{"compound": "HfV3Bi2", "space_group": "No. 63", "method": "PBEsol", "remark": "doubtful: the cell and its end members may not have kept one structure", "energy of mixing from V2Bi and Hf2Bi in the I4/mmm structure [meV/atom]": 17.41}